Simulation summary

We ran revPBE on ordered Hf0.5Ti0.5 in R-3m, No. 166 (remark: doubtful: it includes the strain energy of another functional's geometry) and found that its energy difference ΔE with respect to the C2 phase is 91.92 meV per atom.